Computed values

## Ir(Me-amd)(CO)₂* → Ir(CH₃NC(CH₃)NCH₂)(CO)₂* + H* on Ir(111) with 5.6 CO nm⁻² preadsorbed, 1.61 nm² cell, Me-amd: N,N'-dimethylacetamidinate
optB88-vdW//rev-vdW-DF2 results
remark: the same calculation in rev-vdW-DF2 missed its lab check on clean surfaces' barriers; it binds differently on the clean surface
energy of the transition state less that on the clean surface, both relative to the gas: 1.25 eV

## bare NiSi(010), in the setting Pnma, whose b is the shortest axis, surface Ni atom (bonded to 5 Si, and to Cl and Nb of the adsorbate; 0.3 Å above the adsorbate-free surface's top heavy atom) beside reacted NbCl5 (split into Cl3Nb (on Ni and Si), Cl (on Si) and Cl (on Ni and Si)), coverage 0.89 per nm²
RPBE ΔSCF on r2SCAN+rVV10 geometries results
remark: its lab check passed, but had no case like this; the thin slab distorts; the surface is metastable, as it has a lower form; its calibration, in a metal, may not carry over; other products may be lower
core-level Ni 2p3/2 binding energy (from the Fermi level, calibrated to one measured line): 852.78 eV

## W(CH₃)₆* → W(CH₂)(CH₃)₅* + H* over Si-terminated tetragonal WSi₂(112) in the presence of 3.2 N(CH₃)₂ per nm², 1.24 nm² surface supercell
harmonic transition-state theory on optB88-vdW//rev-vdW-DF2 results
remark: the same calculation in rev-vdW-DF2 missed its lab check on clean surfaces' barriers; may be too fast, as any rise to the separated fragments isn't counted
log10 of the forward rate constant in s⁻¹ (200 °C): 0.1
log10 of the forward rate constant in s⁻¹ (300 °C): 2.4
log10 of the forward rate constant in s⁻¹ (400 °C): 4.0
log10 of the reaction probability per collision from the gas (300 °C, if the layer doesn't block it): -7.6

## gas-phase protolysis Cu(dmap)2 + CH3CH(CH3)OH → Cu(CH3CH(CH3)O)(dmap) + Hdmap, Hdmap: 1-dimethylamino-2-propanol, dmap: 1-dimethylamino-2-propoxide
PBE0-D3(BJ)//ωB97X-D3(BJ) results
remark: the same calculation in ωB97M-V missed its lab check on transition metals' reaction enthalpies
reaction enthalpy at 298 K: 80.8 kJ/mol

## adlayer of C₂H₅ on Al/Cu-terminated θ-CuAl₂(101), 1.41 nm² surface supercell
optB88-vdW//rev-vdW-DF2 results
remark: not checked against measurements; the surface itself rearranges; may be far too high, as forms that rebuild the surface were set aside
mean formation energy per adsorbate (8.5 per nm², against CH4(g) and H2(g)): 1.46 eV

## in-diffusion of H at Mo/Si-terminated tetragonal MoSi₂(110), H areal density 1.9 nm⁻², initial state: most stable surface site, final state: most stable subsurface site no deeper than 2.15 Å, no tunneling
RPBE + harmonic transition-state theory on rescaled rev-vdW-DF2 geometries and vibrations results
remark: not checked against measurements
log10 of the rate constant in s⁻¹ (200 °C): -1.7
log10 of the rate constant in s⁻¹ (300 °C): 0.8
log10 of the rate constant in s⁻¹ (400 °C): 2.5

## hydroxyl-covered (0001) face of alpha-Al₂O₃ bearing 15.3 bridged OH groups per square nanometre, O atom (in C6H14O3V; bonded to V; accepting an H bond from O) of the adsorbed product of the step O-H* + VO(OiPr)3 → O-VO(OiPr)2* + iPrOH, adsorbed at a surface density of 0.73 × 10¹⁴ per cm²
r2SCAN ΔSCF on r2SCAN+rVV10 geometries results
remark: not checked against measurements; the product may have lower forms; less sure, as electrons probably drifted into a level that the hole pulls down
core-level O 1s binding-energy shift (relative to O bonded to V in gaseous VO(OiPr)3): -1.19 eV
final-state (screening) part of the O 1s shift (relative to O bonded to V in gaseous VO(OiPr)3): -0.97 eV

## HfZrO4 in Pc, C on O's site next to F on O's site, polar orthorhombic phase, Hf and Zr in alternate (001) planes, charge -2, spin 1/2, on the O site with 1 Hf and 2 Zr at a mean 2.11 Å and the O site with 2 Hf and 2 Zr at a mean 2.19 Å, about C1 symmetry, nucleus: F with 2 Zr at 2.14 to 2.37 Å and 1 Hf at 2.27 Å, part of the defect, 2.14 Å from the atom with the most spin
r2SCAN on HSE06 geometries results
remark: in a test radical the isotropic part was over 25% off the all-electron value
isotropic ¹⁹F hyperfine coupling a: 5.68 MHz
axial ¹⁹F hyperfine coupling b (A∥ = a + 2b): 8.66 MHz

## first saddle point along the path for aqueous-phase Si–N cleavage by H₂F₃⁻ in a Si(OH)F₂–NHSiH₃ cluster representing silicon nitride, 3 further explicit waters, etchant at 1 mol/L, associative path; at this point: Si-F forms
B3LYP-D4/C-PCM results
Si-N distance (bond to the leaving group): 1.695 Å
magnitude of the imaginary frequency: 166 cm-1
Si-F distance (forming bond): 2.299 Å
angle between the forming bond and the bond to the leaving group: 80 degrees

## reaction Hf(NH3)CpCl3* → Hf(NH2)CpCl3* + H* on Hf/N-terminated HfN(100)
rev-vdW-DF2 results
remark: the barrier may be far too high, as the path may not begin at the reactant's lowest pose
N-H distance in the transition state (breaking bond): 1.30 Å
magnitude of the transition state's imaginary frequency (rigid slab): 1241 cm-1
net Bader charge on the adsorbate in the transition state: -0.66 e
zero-point correction to the forward barrier: -0.03 eV

## cubic gallium phosphide, substitutional Re impurity at the Ga site, charge-state-specific ground-state geometry
hybrid DFT (HSE06) results
remark: not checked against measurements
relaxation volume (charge 0): -1.8 Å³
slope of the formation energy with tensile biaxial strain in the (001) plane (charge 0): 12 meV/%
slope of the formation energy with tensile strain under uniaxial stress along [110] (charge 0): 6 meV/%

## tetragonal strontium titanate, substitutional vanadium impurity at the Ti site, charge -1, spin 1, about C1 symmetry, nucleus: V with 6 O at 1.96 to 2.03 Å, part of the defect and with the most spin
hybrid DFT (HSE06) results
remark: some of the distortion may be the host's own
net spin on the atom (in its Voronoi cell): 1.745 electrons
net s spin on the atom (in its PAW sphere): 0.010 electrons
net p spin on the atom (in its PAW sphere): 0.014 electrons
net d spin on the atom (in its PAW sphere): 1.723 electrons

## an intermediate of the gas-phase ligand exchange RhCl3 + BBr3 → RhBrCl2 + BBr2Cl, singlet, with both the old and the new bonds
PW6B95-D3(BJ)//ωB97X-D3(BJ) results
remark: not checked against measurements; a ground state's spin is unsure
enthalpy at 298 K relative to the separated reactants: -114.7 kJ/mol

## near-interface V_P, fully strained (pseudomorphic) In₀.₅Ga₀.₅P on GaAs(001), In₀.₅Ga₀.₅P side of interface 1, d = 3.5 Å, NN = 2 Ga + 2 In
DFT (r2SCAN) results
remark: one site in one model; the same calculation in HSE06 missed its lab check
effective correlation energy U (charge 0): 0.07 eV

## indium phosphide in F4̄3m, cubic, ordered alloy with sulfur at a site fraction x = 1/8 on the phosphorus sublattice, charge-neutral In₈P₇S cell with F4̄3m symmetry, under [111] uniaxial tensile stress, remaining stresses zero
DFT (r2SCAN) results
shortest In-S distance (among the unstrained crystal's neighbours, at the highest stress): 2.61 Å
longest In-S distance (among the unstrained crystal's neighbours, at the highest stress): 3.31 Å
shortest In-P distance (among the unstrained crystal's neighbours, at the highest stress): 2.54 Å
longest In-P distance (among the unstrained crystal's neighbours, at the highest stress): 2.85 Å

## amorphous In-Ga oxide (In:Ga = 2:1), O atom (bonded to 2 In and 2 Ga; 2.51 Å from the defect) at interstitial H (charge -1; as H on metal; nearest metals In at 1.9 Å, In at 2.0 Å, In at 2.3 Å, Ga at 3.2 Å and In at 3.3 Å)
LAK on r2SCAN geometries results
remark: such values missed their lab check; a learned potential made the glass; usually not the lowest form at this charge
quadrupole coupling C_Q of ¹⁷O: -1.75 MHz